| compound | space group | functional | result |
|---|---|---|---|
| tetragonal Cu4 Mn1 Zn15 | P4/mmm | r2SCAN meta-GGA | Mn 3d projected DOS at the Fermi level (states/eV per Mn atom) 0.70; Cu 3d projected DOS at the Fermi level (states/eV per Cu atom) 0.051; Zn 3d projected DOS at the Fermi level (states/eV per Zn atom) 0.006 |
| Ba2Ag3In | Cm | r2SCAN meta-GGA | Ba 5d projected DOS at the Fermi level (states/eV per Ba atom) 0.57; Ag 4d projected DOS at the Fermi level (states/eV per Ag atom) 0.030; In 5s projected DOS at the Fermi level (states/eV per In atom) 0.031; In 5p projected DOS at the Fermi level (states/eV per In atom) 1.07 |
| Cu2PO4 | P-1 | r2SCAN meta-GGA | Cu 3d projected DOS at the Fermi level (states/eV per Cu atom) 0.47; P 3p projected DOS at the Fermi level (states/eV per P atom) 0.010; O 2p projected DOS at the Fermi level (states/eV per O atom) 0.051 |
| BaAgSn3 | I4mm | r2SCAN meta-GGA | Ba 5d projected DOS at the Fermi level (states/eV per Ba atom) 0.16; Ag 4d projected DOS at the Fermi level (states/eV per Ag atom) 0.037; Sn 5s projected DOS at the Fermi level (states/eV per Sn atom) 0.045; Sn 5p projected DOS at the Fermi level (states/eV per Sn atom) 0.27 |
| tetragonal Hg2 In2 Sr1 | I4/mmm | r2SCAN meta-GGA | Sr 4d projected DOS at the Fermi level (states/eV per Sr atom) 0.43; Hg 5d projected DOS at the Fermi level (states/eV per Hg atom) 0.020; In 5s projected DOS at the Fermi level (states/eV per In atom) 0.066; In 5p projected DOS at the Fermi level (states/eV per In atom) 0.44 |
| orthorhombic Ca2 Ga5 Sn1 | Cmcm | r2SCAN meta-GGA | Ca 3d projected DOS at the Fermi level (states/eV per Ca atom) 0.27; Ga 4s projected DOS at the Fermi level (states/eV per Ga atom) 0.064; Ga 4p projected DOS at the Fermi level (states/eV per Ga atom) 0.23; Sn 5s projected DOS at the Fermi level (states/eV per Sn atom) 0.047; Sn 5p projected DOS at the Fermi level (states/eV per Sn atom) 0.28 |
| tetragonal Ag4 Bi1 Pd3 | I4/mmm | r2SCAN meta-GGA | Pd 4d projected DOS at the Fermi level (states/eV per Pd atom) 0.34; Ag 4d projected DOS at the Fermi level (states/eV per Ag atom) 0.057; Bi 6s projected DOS at the Fermi level (states/eV per Bi atom) 0.054; Bi 6p projected DOS at the Fermi level (states/eV per Bi atom) 0.61 |
| monoclinic Ag2 Cu1 La8 | C2/m | r2SCAN meta-GGA | La 5d projected DOS at the Fermi level (states/eV per La atom) 0.93; La 4f projected DOS at the Fermi level (states/eV per La atom) 0.11; Cu 3d projected DOS at the Fermi level (states/eV per Cu atom) 0.12; Ag 4d projected DOS at the Fermi level (states/eV per Ag atom) 0.052 |
| Pd2ZrTe3 | P21/m | r2SCAN+rVV10 | Pd 4d projected DOS at the Fermi level (states/eV per Pd atom) 0.59; Zr 4d projected DOS at the Fermi level (states/eV per Zr atom) 0.54; Te 5s projected DOS at the Fermi level (states/eV per Te atom) 0.013; Te 5p projected DOS at the Fermi level (states/eV per Te atom) 0.67 |
| triclinic Cr1 Mn2 Se4 | P-1 | r2SCAN meta-GGA | Mn 3d projected DOS at the Fermi level (states/eV per Mn atom) 0.15; Cr 3d projected DOS at the Fermi level (states/eV per Cr atom) 0.14; Se 4p projected DOS at the Fermi level (states/eV per Se atom) 0.15 |
| tetragonal Cu5 Pd2 Pt1 | I4/mmm | r2SCAN meta-GGA | Pd 4d projected DOS at the Fermi level (states/eV per Pd atom) 0.41; Pt 5d projected DOS at the Fermi level (states/eV per Pt atom) 0.23; Cu 3d projected DOS at the Fermi level (states/eV per Cu atom) 0.14 |
| La3Pt2Ga9 | Immm | r2SCAN meta-GGA | La 5d projected DOS at the Fermi level (states/eV per La atom) 0.56; La 4f projected DOS at the Fermi level (states/eV per La atom) 0.071; Pt 5d projected DOS at the Fermi level (states/eV per Pt atom) 0.22; Ga 4s projected DOS at the Fermi level (states/eV per Ga atom) 0.043; Ga 4p projected DOS at the Fermi level (states/eV per Ga atom) 0.20 |
| hexagonal Au1 C2 Ge1 Ti4 | P-6m2 | r2SCAN meta-GGA | Ti 3d projected DOS at the Fermi level (states/eV per Ti atom) 0.90; Au 5d projected DOS at the Fermi level (states/eV per Au atom) 0.082; Ge 4s projected DOS at the Fermi level (states/eV per Ge atom) 0.013; Ge 4p projected DOS at the Fermi level (states/eV per Ge atom) 0.15; C 2p projected DOS at the Fermi level (states/eV per C atom) 0.081 |
| hexagonal C2 Ga1 Hf4 Si1 | P-6m2 | r2SCAN meta-GGA | Hf 5d projected DOS at the Fermi level (states/eV per Hf atom) 0.48; Ga 4s projected DOS at the Fermi level (states/eV per Ga atom) 0.019; Ga 4p projected DOS at the Fermi level (states/eV per Ga atom) 0.16; Si 3p projected DOS at the Fermi level (states/eV per Si atom) 0.19; C 2p projected DOS at the Fermi level (states/eV per C atom) 0.044 |
| monoclinic B2 Dy1 Ni2 | C2/c | r2SCAN meta-GGA | Dy 5d projected DOS at the Fermi level (states/eV per Dy atom) 0.54; Ni 3d projected DOS at the Fermi level (states/eV per Ni atom) 0.45; B 2p projected DOS at the Fermi level (states/eV per B atom) 0.29 |
| VMnCo2 | P4/mmm | r2SCAN meta-GGA | V 3d projected DOS at the Fermi level (states/eV per V atom) 0.45; Mn 3d projected DOS at the Fermi level (states/eV per Mn atom) 0.38; Co 3d projected DOS at the Fermi level (states/eV per Co atom) 0.49 |
| monoclinic As4 Co3 Rh1 | Pm | r2SCAN meta-GGA | Co 3d projected DOS at the Fermi level (states/eV per Co atom) 0.43; Rh 4d projected DOS at the Fermi level (states/eV per Rh atom) 0.28; As 4s projected DOS at the Fermi level (states/eV per As atom) 0.035; As 4p projected DOS at the Fermi level (states/eV per As atom) 0.16 |
| orthorhombic Ti5 Zn1 | Cmmm | r2SCAN meta-GGA | Ti 3d projected DOS at the Fermi level (states/eV per Ti atom) 0.63; Zn 3d projected DOS at the Fermi level (states/eV per Zn atom) 0.013 |
| orthorhombic B6 Nb1 Ta2 Ti2 | Cmmm | r2SCAN meta-GGA | Ti 3d projected DOS at the Fermi level (states/eV per Ti atom) 0.40; Ta 5d projected DOS at the Fermi level (states/eV per Ta atom) 0.32; Nb 4d projected DOS at the Fermi level (states/eV per Nb atom) 0.28; B 2p projected DOS at the Fermi level (states/eV per B atom) 0.041 |
| orthorhombic Cu2 Pd1 Zr1 | Pmmn | r2SCAN meta-GGA | Zr 4d projected DOS at the Fermi level (states/eV per Zr atom) 0.86; Pd 4d projected DOS at the Fermi level (states/eV per Pd atom) 0.16; Cu 3d projected DOS at the Fermi level (states/eV per Cu atom) 0.10 |
| tetragonal La1 Pd1 Pt1 Si1 | P4/nmm | r2SCAN meta-GGA | La 5d projected DOS at the Fermi level (states/eV per La atom) 0.52; La 4f projected DOS at the Fermi level (states/eV per La atom) 0.075; Pd 4d projected DOS at the Fermi level (states/eV per Pd atom) 0.30; Pt 5d projected DOS at the Fermi level (states/eV per Pt atom) 0.15; Si 3p projected DOS at the Fermi level (states/eV per Si atom) 0.48 |
| cubic Ca3 Cu6 Zn2 | Im-3m | r2SCAN meta-GGA | Ca 3d projected DOS at the Fermi level (states/eV per Ca atom) 0.51; Cu 3d projected DOS at the Fermi level (states/eV per Cu atom) 0.086; Zn 3d projected DOS at the Fermi level (states/eV per Zn atom) 0.009 |
| orthorhombic Ca1 Cu1 Sn4 | Cmcm | r2SCAN meta-GGA | Ca 3d projected DOS at the Fermi level (states/eV per Ca atom) 0.30; Cu 3d projected DOS at the Fermi level (states/eV per Cu atom) 0.11; Sn 5s projected DOS at the Fermi level (states/eV per Sn atom) 0.088; Sn 5p projected DOS at the Fermi level (states/eV per Sn atom) 0.43 |
| cubic Al1 Co1 Mg1 Ni1 | F-43m | r2SCAN meta-GGA | Co 3d projected DOS at the Fermi level (states/eV per Co atom) 0.37; Ni 3d projected DOS at the Fermi level (states/eV per Ni atom) 0.27; Al 3p projected DOS at the Fermi level (states/eV per Al atom) 0.26 |
| tetragonal Au8 Mn4 Pd3 | P4/mmm | r2SCAN meta-GGA | Mn 3d projected DOS at the Fermi level (states/eV per Mn atom) 0.24; Pd 4d projected DOS at the Fermi level (states/eV per Pd atom) 0.16; Au 5d projected DOS at the Fermi level (states/eV per Au atom) 0.063 |
| tetragonal Al1 Hf2 Nb1 | P4/mmm | r2SCAN meta-GGA | Hf 5d projected DOS at the Fermi level (states/eV per Hf atom) 0.66; Nb 4d projected DOS at the Fermi level (states/eV per Nb atom) 0.82; Al 3p projected DOS at the Fermi level (states/eV per Al atom) 0.31 |
| hexagonal Ca1 Ni6 Si4 | P-6m2 | r2SCAN meta-GGA | Ca 3d projected DOS at the Fermi level (states/eV per Ca atom) 0.39; Ni 3d projected DOS at the Fermi level (states/eV per Ni atom) 0.45; Si 3p projected DOS at the Fermi level (states/eV per Si atom) 0.31 |
| Y4SbAs2Te | P2/m | r2SCAN+rVV10 | Y 4d projected DOS at the Fermi level (states/eV per Y atom) 0.39; Sb 5s projected DOS at the Fermi level (states/eV per Sb atom) 0.002; Sb 5p projected DOS at the Fermi level (states/eV per Sb atom) 0.086; As 4s projected DOS at the Fermi level (states/eV per As atom) 0.002; As 4p projected DOS at the Fermi level (states/eV per As atom) 0.055; Te 5s projected DOS at the Fermi level (states/eV per Te atom) 0.002 |
| orthorhombic Ba3 Ge5 | Cmcm | r2SCAN meta-GGA | Ba 5d projected DOS at the Fermi level (states/eV per Ba atom) 0.53; Ge 4s projected DOS at the Fermi level (states/eV per Ge atom) 0.015; Ge 4p projected DOS at the Fermi level (states/eV per Ge atom) 0.33 |
| tetragonal Co1 Ir4 Ru4 | I4/mmm | r2SCAN meta-GGA | Co 3d projected DOS at the Fermi level (states/eV per Co atom) 1.03; Ru 4d projected DOS at the Fermi level (states/eV per Ru atom) 0.92; Ir 5d projected DOS at the Fermi level (states/eV per Ir atom) 0.70 |
| cubic La1 Pd4 Y1 | F-43m | r2SCAN meta-GGA | La 5d projected DOS at the Fermi level (states/eV per La atom) 0.31; La 4f projected DOS at the Fermi level (states/eV per La atom) 0.057; Y 4d projected DOS at the Fermi level (states/eV per Y atom) 0.40; Pd 4d projected DOS at the Fermi level (states/eV per Pd atom) 0.089 |
| Th3P4-type La3Te4 | - | r2SCAN+rVV10 | La 5d projected DOS at the Fermi level (states/eV per La atom) 1.37; La 4f projected DOS at the Fermi level (states/eV per La atom) 0.40; Te 5s projected DOS at the Fermi level (states/eV per Te atom) 0.021; Te 5p projected DOS at the Fermi level (states/eV per Te atom) 0.10 |